We ran r²SCAN on the (001) surface plane of monoclinic aluminum niobate and found that its γ_surf is 0.89 J m-2. We ran r2SCAN+rVV10, from the optical spectrum on tetragonal Ti4TaC4 in I4/m and found that its Drude plasma frequency is 3.74 eV. We ran r²SCAN on tetragonal Zn2SnSe4 in I-42m and found that its net magnetic moment μ is 0.00 Bohr magnetons per atom. When the (100) surface plane of monoclinic RbAlS3 in Cc is calculated with r²SCAN, the γ_surf is 0.17 J m-2.